DFT results

When orthorhombic IrRhNiFe (space group Pmm2, No. 25) is calculated with r²SCAN, the maximum local spin magnetic moment μ_spin within a sphere is 3.13 Bohr magnetons.
We ran r²SCAN on Cs2RuCl2F4 (space group Fmmm) and found that its maximum local spin magnetic moment μ_spin within a sphere is 1.15 Bohr magnetons.
We ran r²SCAN+U on cubic ThMnRa2O6 (space group Fm-3m, No. 225) and found that its maximum local spin magnetic moment μ_spin within a sphere is 2.73 Bohr magnetons.
When monoclinic TcTl3F7 (space group Cm, No. 8) is calculated with r²SCAN+rVV10, the maximum local spin magnetic moment μ_spin within a sphere is 1.71 Bohr magnetons.
When CoC4N2H4Cl2 (space group Cmmm) is calculated with r²SCAN+rVV10, the maximum local spin magnetic moment μ_spin within a sphere is 2.55 Bohr magnetons.
We ran r²SCAN on trigonal U2PaK3O9 (space group P-3m1, No. 164) and found that its maximum local spin magnetic moment μ_spin within a sphere is 0.91 Bohr magnetons.
We ran r²SCAN+U on trigonal MoWScO6 (space group P-31c, No. 163) and found that its maximum local spin magnetic moment μ_spin within a sphere is 1.79 Bohr magnetons, its mean spin splitting ⟨ΔEs⟩ of the filled bands (topmost 1 eV) is 0.022 eV, its average spin splitting within 1 eV above the conduction band minimum is 0.027 eV and its relative energy of the lowest-lying non-altermagnetic spin structure (lowest altermagnet taken as zero) is 0.2 meV per magnetic atom.
We ran r²SCAN+rVV10 on MnP2S6 (space group C2) and found that its maximum local spin magnetic moment μ_spin within a sphere is 3.09 Bohr magnetons.
We ran r²SCAN on monoclinic Pt8V2Nb (space group C2/m, No. 12) and found that its maximum local spin magnetic moment μ_spin within a sphere is 1.20 Bohr magnetons.
When orthorhombic GdCmZr2O7 (space group Imma, No. 74) is calculated with r²SCAN, the maximum local spin magnetic moment μ_spin within a sphere is 6.85 Bohr magnetons, the mean spin splitting ⟨ΔEs⟩ of the filled bands (topmost 1 eV) is 0.036 eV, the average spin splitting within 1 eV above the conduction band minimum is 0.016 eV and the relative energy of the lowest-lying non-altermagnetic spin structure (lowest altermagnet taken as zero) is -0.1 meV per magnetic atom.
We ran r²SCAN on rhombohedral NiMn3Nb2 (space group R-3m, No. 166) and found that its maximum local spin magnetic moment μ_spin within a sphere is 3.03 Bohr magnetons.
When monoclinic Al4MnZnSe8 (space group C2, No. 5) is calculated with r²SCAN, the maximum local spin magnetic moment μ_spin within a sphere is 4.30 Bohr magnetons.
We ran r²SCAN on orthorhombic Al3Pd2Ti3 (space group Pmmm, No. 47) and found that its maximum local spin magnetic moment μ_spin within a sphere is 0.86 Bohr magnetons.
When tetragonal Al2FeB2 (space group P4/mbm, No. 127) is calculated with r²SCAN, the maximum local spin magnetic moment μ_spin within a sphere is 0.73 Bohr magnetons, the mean spin splitting ⟨ΔEs⟩ of the filled bands (topmost 1 eV) is 0.040 eV, the average spin splitting within 1 eV above the conduction band minimum is 0.016 eV, the highest degree of spin polarisation of an electric current is 0.0 % and the relative energy of the lowest-lying non-altermagnetic spin structure (lowest altermagnet taken as zero) is 2.4 meV per magnetic atom.
When tetragonal MnFrAs (space group P4/nmm, No. 129) is calculated with r²SCAN+rVV10, the maximum local spin magnetic moment μ_spin within a sphere is 4.08 Bohr magnetons.
When monoclinic VFeLaCaO6 (space group Pc, No. 7) is calculated with r²SCAN+U, the maximum local spin magnetic moment μ_spin within a sphere is 3.95 Bohr magnetons, the mean spin splitting ⟨ΔEs⟩ of the filled bands (topmost 1 eV) is 0.014 eV, the average spin splitting within 1 eV above the conduction band minimum is 0.014 eV and the relative energy of the lowest-lying non-altermagnetic spin structure (lowest altermagnet taken as zero) is 3.1 meV per magnetic atom.